DFT results

Formula  Symmetry  Functional  Result
PtPd2Ni  P4mm  r²SCAN  real part of the relative permittivity at 633 nm -18; imaginary part of the dielectric constant at a wavelength of 633 nm 18
InPt2Mg8  C2/m  r²SCAN  average Bader volume per Mg atom 7.6 Å^3; average Bader volume per Pt atom 52.4 Å^3; average Bader volume per In atom 52.5 Å^3
FeMg3Cl8  C2/m  r2SCAN+U+rVV10 shifted to the HSE06 gap  zero-frequency electronic refractive index 1.75; ε_inf 3.06; index of refraction at 589 nm 1.77; double refraction at long wavelengths 0.038; Δn(589 nm) 0.041; reciprocal dispersive power 46
NiMnP2O7  C2  r2SCAN+U shifted to the HSE06 gap  direct-transition absorption onset at α = 1 × 10⁴ cm⁻¹ 4.80 eV; theoretical onset energy in excess of the band gap Eg 0.02 eV; direct-transition absorption onset at α = 10 × 10⁴ cm⁻¹ 6.58 eV; direct absorption coefficient at 589 nm 0.00 per μm; ideal solar cell efficiency η (thickness L = 0.5 μm, direct absorption) 0.0 %
C14H28CoNa2O20  P-1  r2SCAN+U+rVV10  total magnetic moment per atom 0.05 μB/atom
ReK2Br4F2  C2/m  r2SCAN+rVV10  average K Bader charge 0.87 e; average Re Bader charge 1.85 e; average Br Bader charge -0.54 e; average F Bader charge -0.72 e
Li10N3At  P-6m2  r²SCAN  shortest Li–N bond length 1.97 angstrom; shortest Li–At bond length 2.99 angstrom
FeSrF5  P2_1/c  r2SCAN with spin–orbit coupling  anisotropy constant K 0.051 MJ/m³; anisotropy energy E_ani 0.030 meV per magnetic atom
Ca2ZnAl3  Cm  r²SCAN  stiffness coefficient c44 46.6 GPa; stiffness coefficient c55 34.0 GPa; stiffness coefficient c66 46.5 GPa; stiffness coefficient c15 1.7 GPa; stiffness coefficient c25 3.8 GPa; stiffness coefficient c35 -0.5 GPa
Cu3SrP2  C2/m  r²SCAN  reflectance at 450 nm 44 %; reflectance at 550 nm 44 %; reflectance at 633 nm 40 %; reflectance at 650 nm 40 %
SnGa2In  P4/mmm  r²SCAN  Vzz(In) -1.24 ×10²¹ V/m²; indium electric field gradient (EFG) asymmetry parameter 0.00; In quadrupolar coupling constant CQ (absolute value) 23.2 MHz; max. NQR freq. (In) 3.87 MHz; Vzz(Ga) -1.74 ×10²¹ V/m²; gallium electric field gradient (EFG) asymmetry parameter 0.36
AlW2V  Ama2  r²SCAN  density of electronic states at εF 0.42 per eV per atom
Na4RbBr5  C2/m  r2SCAN+rVV10  volume 28.5 A^3/atom
BeMgSe2  I-42d  r²SCAN  conduction-band effective mass 0.39 mₑ
CsFeGaF6  C2  r2SCAN+U  shortest Ga–F bond length 1.89 angstrom; shortest Fe–F bond length 2.07 angstrom; shortest Cs–F bond length 2.98 angstrom
SrH2Cl2  C2/m  r2SCAN+rVV10  CB effective mass mn* within the layers 1.1 mₑ; density-of-states mass of conduction electrons 3.8 mₑ; NC (300 K) 1.9e+20 per cm³; gap to the next-higher conduction band 0.73 eV; mh 5.2 mₑ; hole effective mass parallel to the layers 5.0 mₑ
ReNa2Cl6  R-3  r2SCAN+rVV10  size of the spin moment per rhenium atom with spin-orbit interaction included 1.80 μB
Cs6Br3ClF2  C2/m  r2SCAN+rVV10  density-of-states mass of conduction electrons 0.39 mₑ; NC (300 K) 6.2e+18 per cm³; gap to the next-higher conduction band 1.14 eV; mh 8.7 mₑ; density-of-states mass md* for holes 8.6 mₑ; effective density of states in the valence band at 300 K 6.3e+20 per cm³
CuSc8Te3  Pm  r²SCAN  average Sc Bader charge 0.96 e; average Cu Bader charge -2.60 e; average Te Bader charge -1.70 e
CuBaSi2As3  Pnma  r2SCAN with spin–orbit coupling  Eg (r2SCAN+SOC) 0.82 eV
Ti3Ni12Si  P4/mmm  r²SCAN  bare conduction-electron plasma energy Ep 1.93 eV; minimum unscreened plasma energy over polarizations 1.19 eV; lowest plasmon energy 14.01 eV; Q_LSP (−ε′/ε″) at 633 nm 0.16; opaque-surface solar absorptance α_sol 36 %; luminous transmittance of a 10 nm thick film 12 %
W3VNb4  Pmmm  r²SCAN  size of the spin moment per vanadium atom with spin-orbit interaction included 1.38 μB
Sc2Ba3O6  I4/mmm  r²SCAN  Vzz(Sc) 5.32 ×10²¹ V/m²; scandium electric field gradient (EFG) asymmetry parameter 0.00; Sc quadrupolar coupling constant CQ (absolute value) 28.3 MHz; max. NQR freq. (Sc) 6.06 MHz
LaNiO3  R-3c  r2SCAN+U  O magnetic moment -0.08 μB
NiCuP  F-43m  r²SCAN  shear modulus 60.2 GPa; Young's modulus of elasticity 161 GPa; Poisson coefficient 0.34; mass per unit volume 6.77 g cm⁻³; modulus of hydrostatic compression 164 GPa; universal anisotropy index A^U 0.11
CoBi3O7  Ama2  r2SCAN+U  pressure derivative of the band gap 13.5 meV/GPa; theoretical dE_g/d ln V -1.67 eV; theoretical slope of the minimum direct gap vs. ln(V/V0) -1.67 eV; modulus of hydrostatic compression 123 GPa
Al3CuPt2Zr3  P-62m  r²SCAN  average Zr Bader charge 1.68 e; average Pt Bader charge -2.97 e; average Cu Bader charge -2.76 e; average Al Bader charge 1.22 e
CaPbMgCl6  P-31c  r2SCAN+rVV10  conduction-band effective mass 1.20 mₑ
Sr2AuZn7  P-4m2  r²SCAN  real part of the relative permittivity at 633 nm -17; imaginary part of the dielectric constant at a wavelength of 633 nm 14
Ga2Rh3Ba  P6/mmm  r²SCAN  real part of the relative permittivity at 633 nm -3.3; imaginary part of the dielectric constant at a wavelength of 633 nm 10
C10H8I3N2Sb  P-1  r²SCAN  r2SCAN-calculated gap in the absence of spin-orbit effects 1.70 eV
CuPdLa2Ge4  Amm2  r²SCAN  plasma frequency 3.28 eV; √⟨v_F²⟩ 5.10 ×10⁵ m/s; interconnect figure of merit ρλ 25.7 ×10⁻¹⁶ Ω m²; lowest plasma frequency ωp 2.58 eV; maximum plasma frequency 3.73 eV; ρλ product along the best axis 21.3 ×10⁻¹⁶ Ω m²